Calculated properties

Formula  Space group  Theory  Result
NaCl-type ThSe  -  r²SCAN+rVV10  ⟨V_Bader⟩(Th) 24.0 Å3; ⟨V_Bader⟩(Se) 27.9 Å3
Ca₃Ni₂Zn₂P₄  P-3m1  DFT (r2SCAN)  ⟨V_Bader⟩(Ca) 13.3 Å3; ⟨V_Bader⟩(Ni) 16.6 Å3; ⟨V_Bader⟩(Zn) 13.4 Å3; ⟨V_Bader⟩(P) 25.1 Å3
Zr₆MnFe  Amm2  DFT (r2SCAN)  ⟨V_Bader⟩(Zr) 20.2 Å3; ⟨V_Bader⟩(Mn) 22.9 Å3; ⟨V_Bader⟩(Fe) 21.6 Å3
YTeS  Immm  r²SCAN+rVV10  ⟨V_Bader⟩(Y) 15.2 Å3; ⟨V_Bader⟩(Te) 34.5 Å3; ⟨V_Bader⟩(S) 28.5 Å3